ωB97M(2) with measured sublimation enthalpies predicts that the reaction Ru(dmpd)2(g) + 14 NH3(g) → Ru(s) + 14 HCN(g) + 25 H2(g) (dmpd: 2,4-dimethylpentadienyl) (remark: the same calculation in ωB97M-V missed its lab check) has a reaction enthalpy at 298 K of 25.44 eV.
ωB97M-V with measured sublimation enthalpies gives the reaction Mo((CH3)3CN)2(N(CH3)2)2(g) + 8/3 O3(g) → Mo(s) + 2 CH3C(CH2)CH3(g) + 4 CO2(g) + 7 H2(g) + 2 N2(g) (remark: this method missed its lab check) a reaction enthalpy at 298 K of -20.69 eV.
ωB97M(2) with measured sublimation enthalpies gives the reaction Rh(Me-amd)(CO)2(g) + 3 O2(g) → Rh(s) + 4 CO2(g) + 2 HCN(g) + 7/2 H2(g) (Me-amd: N,N'-dimethylacetamidinate) (remark: the same calculation in ωB97M-V missed its lab check) a reaction enthalpy at 298 K of -10.75 eV.
ωB97M(2) with measured sublimation enthalpies and rev-vdW-DF2's formation energy of the solid predicts that the reaction Rh(CH2CHCH2)(CO)2(g) + 2 Al(CH3)2Cl(g) → RhAl(s) + Al(CH3)Cl2(g) + CH3CHCH2(g) + 3/2 C2H2(g) + 2 CO(g) + 5/2 H2(g) (remark: the same calculation in ωB97M-V missed its lab check) has a reaction enthalpy at 298 K of 2.60 eV.